Calculations on aqueous [Zn(H3SiO4)2(H2O)3] (trigonal bipyramidal, singlet, ligand bound by 2 O, protonated at O ×6; ligand, in any protonation state: silicate) with B3LYP-D4/C-PCM with no outer waters yield a Zn–O(ligand) distance of 1.993 Å, a minimum Zn–O(H2O) bond distance of 2.087 Å and a largest Zn–O_w bond distance of 2.191 Å.